{"formula": "diamond-cubic Ge", "sg": "Fd-3m", "case": "Bi on Ge's site next to P on Ge's site, at the measured lattice, charge +1, spin 1/2, about Cs symmetry", "xc": "DFT-HSE06", "remark": "this charge is never the stable one", "total spin population on the Bi atoms [electrons]": 0.13, "total spin population on the Ge atoms [electrons]": 0.64, "total spin population on the P atoms [electrons]": 0.24}